Simulation summary

Calculations on Ga4 Ir1 La2 Rh1 in Amm2 with r²SCAN yield a main component V_zz of the EFG tensor at Rh of 11.6 ×10²¹ V/m² and a Rh quadrupolar asymmetry parameter η_Q of 0.19.
Calculations on Ag2 As2 Se5 in C2/m with r2SCAN+rVV10 yield a bulk modulus B of 27 GPa.
With r2SCAN+rVV10, we obtain for Ba4IrI2Br in P2/m a product of resistivity and electron mean free path along the least favourable axis of 195 ×10⁻¹⁶ Ω m².
Calculations on Bi1 Cs4 Rb2 Sb1 in P-6m2 with r2SCAN+rVV10 yield a main component V_zz of the EFG tensor at Bi of 3.73 ×10²¹ V/m², a Bi quadrupolar asymmetry parameter η_Q of 0.00, a magnitude of C_Q(Bi) of 38.1 MHz, a highest nuclear quadrupole resonance frequency of bismuth of 6.35 MHz, a main component V_zz of the EFG tensor at Sb of 0.52 ×10²¹ V/m² and a Sb quadrupolar asymmetry parameter η_Q of 0.00.
With r²SCAN, we obtain for Mn1 Sc1 Se3 in C2/m a magnitude of C_Q(Sc) of 3.32 MHz and a highest nuclear quadrupole resonance frequency of scandium of 0.708 MHz.
With r2SCAN + SOC, we obtain for Fe2 Ni1 in P-3m1 a magnetocrystalline anisotropy K of -1.38 MJ/m³, a MAE of -0.10 meV per magnetic atom and a magnetic polarization J (spin only) of 2.15 T.
With r²SCAN, we obtain for Bi3 Ge1 Rh4 Sr2 in P-4m2 a V/N of 22.8 Å³ per atom.
With r2SCAN+rVV10, we obtain for C18H16CoN14O2 in P-1 an effective DOS N_v (T = 300 K) of 6.9e+20 cm^-3, a splitting between the top valence band and the next same-spin band of 0.01 eV and an energy distance to the opposite-spin VBM of 0.34 eV.